First-principles data

## ordered Al₀.₅Ga₀.₅N (space group Pmn2₁, No. 31)
HSE06+BSE results
RI at 589 nm (incl. excitons): 2.313

## VBiO₅ (space group C2/c, No. 15), -0.75% isotropic strain within the (001) plane
r²SCAN results
mean atomic volume: 15.5 Å^3/atom

## PtPd₂Ga (space group P4/mmm, No. 123)
GGA-PBEsol results
near-Fermi-level density of states (DOS, window half-width ≈ 0.2 eV): 0.863 states/eV per atom
⟨v_F⟩: 3.349 10⁵ m/s
Voigt–Reuss–Hill shear modulus: 64.47 GPa
modulus of elasticity (Hill average): 175.4 GPa
elastic stiffness constant C11: 259.8 GPa
elastic stiffness constant C12: 180.7 GPa

## AgCuCdSiTe₄ (space group I4̄, No. 82), +2% isotropic strain within the (110) plane
r²SCAN results
remark: without LO-TO splitting
highest Γ-point phonon frequency: 337 cm^-1

## Hf2PbC (space group P63/mmc), +0.75% biaxial strain in the (0001) plane
PET-MAD-S 1.6 (machine-learned potential) results
total energy per atom referenced to zero strain: 1.549 meV per atom
average in-plane stress (tensile positive): 1.833 GPa

## BeHg₃Te₂S₂ (space group Cmm2, No. 35)
GGA-PBEsol results
remark: doubtful: the cell and its end members may not have kept one structure
energy relative to the composition-weighted average of BeHg₃Te₄ and BeHg₃S₄ in their P4̄3m forms: 30.57 meV per atom

## TaW₅ (space group Cmmm, No. 65), at 6 GPa
LDA (VWN) results
near-Fermi-level density of states (DOS, window half-width ≈ 0.2 eV): 0.390 states/eV per atom

## germanium(IV) selenide (space group R3̄m, No. 166)
r2SCAN+rVV10 results
remark: doubtful: it relaxed to a cell whose proportions differ from the given one's by over 8%; without LO-TO splitting
highest Γ-point phonon frequency: 291 cm^-1

## 1T-palladium diselenide (space group P3̄m1, No. 164)
r²SCAN results
lattice parameter a: 3.758 Å
lattice parameter c: 5.032 Å
density: 7.133 g/cc
mean nearest-neighbour distance: 2.527 Å
minimum distance from Pd to its nearest neighbors: 2.527 Å
longest Pd–X distance (X = first-shell neighbor): 2.527 Å
experiment: PdSe2 (distorted pyrite-type orthorhombic, Pbca): density = 6.77 g/cm³

## Ba₂PdSe (space group R3̄m, No. 166)
GGA-PBEsol results
elastic-constant Debye temperature T_D: 183.2 K

## SrCaAuCu (space group Amm2, No. 38)
PET-OMAD-S (machine-learned potential) results
lowest Γ-point phonon frequency excluding acoustic modes (imaginary reported as negative): 89.38 cm^-1

## Cd₃Zn₃S₂Te₄ (space group P3m1, No. 156)
Stillinger-Weber (force field) results
remark: without LO-TO splitting
highest Γ-point phonon frequency: 390 cm^-1

## Hf3Ru2Pt (space group P4/mmm)
r2SCAN+rVV10 results
ΔH_f: -0.88 eV/atom

## ScAgSeTe (space group R3̄m, No. 166), at 1.5 GPa
DD-r2SCANH results
theoretical band gap: 1.67 eV

## Ti3Ru2Cu (space group P4/mmm)
PET-MAD-S 1.6 (machine-learned potential) results
elastic stiffness constant C44: 67.72 GPa
isotropic Poisson ratio (VRH): 0.289
isotropic aggregate V_P: 5.424 km s⁻¹
aggregate shear-wave velocity V_S: 2.955 km s⁻¹
elastic-constant Debye temperature T_D: 402.3 K

## AgAlSnSe₄ (space group I4̄, No. 82)
LDA results
ΔH_f: -0.46 eV/atom